Calculated properties

When a (001)-oriented CoTaAs<sub>2</sub> surface (Pnma, orthorhombic) (spin-restricted) is calculated with GGA-PBEsol (remark: perhaps lowered by a distortion), the γ<sub>surf</sub> is 0.9 J/m^2.
We ran r2SCAN meta-GGA on a (20-21)-oriented AuCoO<sub>2</sub> surface (P6<sub>3</sub>/mmc, hexagonal) (spin-restricted) (remark: may be polar) and found that its γ<sub>surf</sub> is 1.4 J/m^2.
When a (010)-oriented TaTi<sub>2</sub>O<sub>2</sub>N<sub>3</sub> surface (Cmcm, orthorhombic) is calculated with r2SCAN meta-GGA, the γ<sub>surf</sub> is 0.9 J/m^2.
We ran r2SCAN meta-GGA on a (105)-oriented Ni<sub>5</sub>SiB<sub>2</sub> surface (I4/mcm, tetragonal) (spin-restricted) and found that its γ<sub>surf</sub> is 2.2 J/m^2.
When a (11-20)-oriented Mn<sub>6</sub>Si<sub>2</sub>B surface (P-62m, hexagonal) is calculated with r2SCAN meta-GGA, the γ<sub>surf</sub> is 1.9 J/m^2.
When a (311)-oriented GaGe<sub>14</sub>Sb surface (F-43m, cubic) is calculated with r2SCAN meta-GGA, the γ<sub>surf</sub> is 1.0 J/m^2.
When a (10-10)-oriented CoFe<sub>2</sub>Mn<sub>2</sub> surface (R-3m, rhombohedral) is calculated with r2SCAN meta-GGA, the γ<sub>surf</sub> is 2.1 J/m^2.
We ran r2SCAN meta-GGA on a (111)-oriented Sn<sub>7</sub>InV<sub>14</sub>Nb<sub>10</sub>H<sub>2</sub> surface (Cmmm, orthorhombic) and found that its γ<sub>surf</sub> is 1.9 J/m^2.
We ran r2SCAN meta-GGA on the (101) surface of ZnAl2Se4 (I-4) (remark: may be polar) and found that its γ<sub>surf</sub> is 0.5 J/m^2.
When a (331)-oriented AlCuNiSc surface (F-43m, cubic) (spin-restricted) is calculated with r2SCAN meta-GGA, the γ<sub>surf</sub> is 1.7 J/m^2.
When a (100)-oriented MoCsO<sub>3</sub>F surface (P-42<sub>1</sub>m, tetragonal) is calculated with GGA-PBEsol, the γ<sub>surf</sub> is 0.3 J/m^2.
We ran r2SCAN meta-GGA on the (100) surface of Fe5Pt3 (I4/mmm) and found that its γ<sub>surf</sub> is 2.1 J/m^2.